Crystal	Symmetry	System	Method	Remark	Defect formation enthalpy ΔH_f [eV]
Cd5HgSeTe5	P3m1	neutral Cd vacancy (VCd) (site 5 of 5), 36-atom cell, chemical potentials of the pure elements	r2SCAN	-	3.04
MgCdHg6S8	P-42m	neutral S-on-Hg antisite defect (SHg) (site 2 of 3), 32-atom cell, chemical potentials of the pure elements	PET-OMat-S+D3(BJ) (machine-learned potential)	-	1.77
EuFe4P12	Im-3	neutral P-on-Fe antisite defect (PFe), 34-atom cell, chemical potentials of the pure elements	PBEsol	-	2.02
Mg2Cd2S3Te	Cmmm	neutral S vacancy (VS) (next to 2 Cd and 4 Mg), 32-atom cell, chemical potentials of the pure elements	r2SCAN	doubtful: it includes the strain energy of another functional's geometry	3.27
NbCuSe2	P63mc	neutral interstitial Cu (Cu_i), 32-atom cell, chemical potentials of the pure elements	MS1	doubtful: it includes the strain energy of another functional's geometry	1.51
SnSi3C2Ge2	P3m1	neutral Ge-on-Si antisite defect (GeSi) (site 1 of 6), 48-atom cell, chemical potentials of the pure elements	MACE-MPA-0 (machine-learned potential)	-	0.34
NaSr2RuO6	P21/c	neutral Sr-on-Na antisite defect (SrNa), 40-atom cell, chemical potentials of the pure elements	r2SCAN	-	-2.99
TiTe	P4/nmm	neutral Ti interstitial, 32-atom cell, Te-rich	HSE06+D3(BJ)	doubtful: it includes the strain energy of another functional's geometry	3.10
GaAl7P7As	Cm	neutral Li interstitial (Li_i), 32-atom cell, chemical potentials of the pure elements	PBEsol	-	0.22
Cd7ZnS8	Imm2	neutral S vacancy (VS) (next to 5 Cd and 1 Zn), 32-atom cell, chemical potentials of the pure elements	PBEsol	-	1.86
MgRhSi2	Cmcm	neutral N interstitial (N_i), 32-atom cell, chemical potentials of the pure elements	PET-OMat-S (machine-learned potential)	-	-0.27
CdSbO3	R3	neutral F interstitial, 30-atom cell, from the pure elements	PBEsol	-	-2.14
BaRhPt2Ga4	R-3m	neutral Ga vacancy (13-fold site), 32-atom cell, from the pure elements	HSE06	doubtful: it includes the strain energy of another functional's geometry	1.55
ScTiCu4Al2	Fddd	neutral Cu vacancy (VCu), 32-atom cell, chemical potentials of the pure elements	PET-MAD-S 1.6 (machine-learned potential)	-	0.79
InGa3S4	R3m	neutral In vacancy, 32-atom cell, from the pure elements	LDA	doubtful: it includes the strain energy of another functional's geometry	3.34
MoIr5Al4	P4/mmm	neutral Al-on-Mo antisite defect (AlMo), 40-atom cell, chemical potentials of the pure elements	r²SCAN+SOC	doubtful: it includes the strain energy of another functional's geometry	-0.12
CsAgC2	P42/mmc	neutral H interstitial (H_i), 32-atom cell, chemical potentials of the pure elements	LDA	doubtful: it includes the strain energy of another functional's geometry	0.86
K4AgAuP2	C2/m	neutral Ag vacancy (VAg), 32-atom cell, chemical potentials of the pure elements	r²SCAN+D3(BJ)	doubtful: it includes the strain energy of another functional's geometry	1.32
MnCu4In	P63mc	neutral In-on-Cu antisite (site 2 of 2), 36-atom cell, from the pure elements	r2SCAN	doubtful	0.74
Ti3Ga5	Pmmm	neutral Ga vacancy (VGa) (site 1 of 4), 32-atom cell, Ga-rich growth conditions	PBEsol	-	1.23
La3ZnO	Imma	neutral C interstitial (C_i), 30-atom cell, chemical potentials of the pure elements	PBEsol	doubtful: the cell, or its vacuum, may be too small for this result	0.37
RbZn4P3	R-3m	neutral P vacancy (VP) (4-fold site), 32-atom cell, chemical potentials of the pure elements	HSE06	doubtful: it includes the strain energy of another functional's geometry	2.30
RbGeF2Cl	P21/m	neutral Ar interstitial (Ar_i), 40-atom cell, chemical potentials of the pure elements	r2SCAN	-	0.70
Nb5Mo7Pt2Al2	Pm	neutral Al vacancy (VAl) (next to 7 Mo and 5 Nb), 32-atom cell, chemical potentials of the pure elements	HSE06	doubtful: it includes the strain energy of another functional's geometry	4.63